| Formula | Space group | Theory | Average Ba-site bond length (3 nearest neighbors) [angstrom] |
|---|---|---|---|
| Ba2CN2Cl2 | C2/m, monoclinic | DFT-PBEsol | 2.753 |